bare Ge(100), with buckled dimers (p(2×2)), recoil ejection of Ge from the surface, kick 25° from the outward normal at a random open azimuth to the Ge atom, which has 3 Ge-Ge bonds to the surface and is outermost, 1.28 nm² cell at 0 K, one trajectory after a recoil of 6.147 eV / r²SCAN molecular dynamics / normal kinetic energy of the Ge atom at 14.36 fs: 4.36 eV / normal kinetic energy of the Ge atom at 32.57 fs: 2.76 eV / normal kinetic energy of the Ge atom at 52.31 fs: 1.59 eV / normal kinetic energy of the Ge atom at 81.89 fs: 0.85 eV / normal kinetic energy of the Ge atom at 118.94 fs: 0.44 eV / normal kinetic energy of the Ge atom at 172.85 fs: 0.22 eV